Simulation summary

formula; space group; functional; result
ScMg15; #187; r²SCAN; "hyperbolic bandwidth 0.00 eV; ⟨ε_2^inter⟩ (800–2500 nm) 83"
MoNiP; #62; r²SCAN; "avg. Bader vol. (Mo) 13.1 Å³; avg. Bader vol. (Ni) 10.0 Å³; avg. Bader vol. (P) 13.4 Å³"